Calculated properties

We ran PBEsol ΔSCF on r2SCAN+rVV10 geometries on a C atom (in C12H34N4Zr; bonded to 3 H and N; C-N 1.46 Å; one of 3 alike) of reacted Zr(NEtMe)4 (turned into C12H34N4Zr (with H2 from the slab, on O)) on (101)-oriented α-cristobalite SiO2 with a single-silanol surface concentration of 4.9 × 10¹⁴ cm⁻² (coverage 0.61 per nm²) (remark: its lab check passed, but had no case like this; other products may be lower) and found that its binding energy E_b of the carbon 1s level with respect to the vacuum level of the surface without adsorbates (calibrated to one measured line) is 291.01 eV.